Calculated properties

At the r²SCAN level, a neutral vacancy on the In sublattice (site 2 of 2) in InGaAs₂ (#115) (24-site supercell, all Δμ = 0 relative to the elemental phases) (remark: doubtful: it includes the strain energy of another functional's geometry) shows a formation energy of 3.77 eV.
According to GGA-PBEsol, a neutral vacancy on the W sublattice in C15 ZrW₂ (in the tungsten-rich limit, using a cell of 24 atoms) has a formation energy of 4.21 eV.
According to DFT-LDA, a neutral vacancy on the N sublattice (site 4 of 5) in In₆N₅P (#156) (36-site supercell, all Δμ = 0 relative to the elemental phases) (remark: doubtful: it includes the strain energy of another functional's geometry) has a formation energy of 2.38 eV.
According to PET-OMAD-S (machine-learned potential), neutral As on the Ta site in TaNbAsP (#44) (36-site supercell, all Δμ = 0 relative to the elemental phases) has a formation energy of 2.95 eV.
According to GGA-PBEsol, a neutral P vacancy (4-fold site) in CuP2 (P21/c) (24-atom cell, P-rich) has a formation energy of 2.43 eV.
At the r²SCAN level, a neutral vacancy on the Cl sublattice in vacancy-ordered double perovskite Rb₂WCl₆ (36-site supercell, all Δμ = 0 relative to the elemental phases) shows a formation energy of 3.42 eV.
At the GGA-PBE level, a neutral Ca vacancy in CaPbF4 (R-3m) (under -1% of biaxial strain in the (0001) plane ({111} on the underlying cubic axes), 24-atom cell, from the pure elements) shows a formation energy of 11.28 eV.
At the r²SCAN level, neutral Pt on the W site in MoPt2-type WPt₂ (in the platinum-rich limit, using a cell of 27 atoms) shows a formation energy of -0.07 eV.